Computed values

PBEsol predicts that a (001)-oriented surface of Pt2Mo-type MoNi₂ (film thickness 3.8 Å) has a density of electronic states g(E) within roughly 0.2 eV on either side of the Fermi level of 2.159 states/eV per atom.